Computed values

| Formula | Space group | Case | Functional | Result |
|---|---|---|---|---|
| Ga2SrGe2As2 | R-3m | - | HSE06 | computed electronic band gap 0.35 eV |
| ScTiN2 | R-3m | (10-14) surface | r²SCAN | vacuum work function 2.44 eV |